First-principles data

crystal & symmetry & case & theory & remark & me* [m₀] & experimental value \\
\hline
ZnMg4Se5 & No. 160 & - & DFT-PBEsol & - & 0.16 & - \\
hafnium germanate (HfGeO4) & No. 119 & - & DFT-r2SCAN & - & 0.51 & - \\
Cu3PSSe3 & No. 8 & - & TASK & - & 0.39 & - \\
Ga5AlP4As2 & Cm & - & DFT-r2SCAN & doubtful & 0.33 & - \\
MgSiO3 & P21/c & +3% biaxial strain in the (100) plane & DFT-PBEsol & - & 0.42 & - \\
delafossite copper(I) gallium oxide & No. 166 & +1.5% uniaxial strain along [11-20] & DFT-r2SCAN & - & 0.48 & - \\
alpha-germanium(II) sulfide & - & +3.6% shear strain between [100] and [010] & vdW-DF2 & - & 0.43 & - \\
wurtzite zinc telluride & - & +2% uniaxial strain along [11-20] & DFT (LDA) & - & 0.08 & unstrained ZnTe (F-43m): electron mass = 0.12 m_e (weighted average over directions) \\
InBa2SbO6 & No. 123 & - & DFT-r2SCAN & - & 0.25 & - \\
Pb2SrTe2Se & No. 71 & - & DFT-r2SCAN & - & 0.21 & - \\
C10H5Cl2NO2 & No. 2 & - & r2SCAN-L & doubtful & 7.82 & - \\
tritantalum pentanitride (Ta3N5) & No. 63 & +2.25% shear strain between [001] and [010] & DFT-r2SCAN & - & 0.45 & - \\
Zn2Be2STe3 & No. 160 & - & GAM & - & 0.19 & - \\
C4H6N2O4 & No. 2 & at 2 GPa & r2SCAN+D3(BJ) & doubtful & 4.30 & - \\
magnesium germanium nitride (MgGeN2) & No. 166 & - & DFT-r2SCAN & - & 0.21 & - \\
VGaPb4O8 & No. 65 & at 2 GPa & DFT-PBEsol & doubtful & 1.32 & - \\
Al2NP & No. 51 & - & r2SCAN+D3(BJ) & doubtful: the cells may differ in a second way, such as a distortion that only some of them made, so their differences needn't come from the stated change & 0.53 & - \\
Al2Ca2S5 & No. 164 & on the lattice of Ca2Al2Se5 & rev-vdW-DF2 & - & 0.29 & - \\
Al5PAs3Sb & Imm2 & - & MS-PBEl & doubtful & 0.37 & - \\
C8H8BrNO2 & No. 4 & - & HSE06+D3(BJ) & - & 3.92 & - \\
SrPb2SnTe3S & Pm & -2% uniaxial strain along [100] & HLE17 & - & 0.36 & - \\
Mg4CdS2Se3 & No. 44 & - & DFT-HSE06 & - & 0.23 & - \\
C4H5N3O2 & No. 1 & - & rVV10 & doubtful & 2.54 & - \\
Cu4Mg2SiGeS6Se2 & No. 8 & at 10 GPa & DFT-HSE06 & - & 0.35 & - \\
gallium oxide bromide (GaOBr) & No. 59 & - & r2SCAN+D3(BJ) & - & 0.29 & - \\
M'-LuTaO4 & P2/c & -1% biaxial strain in the (100) plane & DFT-PBEsol & - & 1.83 & - \\
AlYCO & No. 166 & -0.8% uniaxial strain along [11-20] & vdW-DF-C09 & doubtful & 0.36 & - \\
manganese fluorotitanate (MnTiF6) & No. 225 & -1.5% biaxial strain in the (111) plane & DFT-r2SCAN & doubtful & 3.37 & - \\
monoclinic benzene (C6H6) & P21/c & -3% biaxial strain in the (001) plane & r2SCAN+D3(BJ)-ATM & - & 1.50 & - \\
Na2BaGeSSe3 & No. 8 & +2% biaxial strain in the (001) plane & DFT-PBEsol & - & 0.47 & - \\
WIn3Sc3O12 & No. 146 & - & OFR2 & doubtful & 2.59 & - \\
CoZnRbH6 & No. 149 & - & DFT-r2SCAN & - & 1.62 & - \\